Calculated properties

[r2SCAN+rVV10] monoclinic CsInI₄ (space group No. 14): energy above hull = 0.0 meV/atom, cohesive energy = 2.60 eV/atom, density = 4.56 g/cm³, formation energy with spin-orbit coupling = -1.047 eV/atom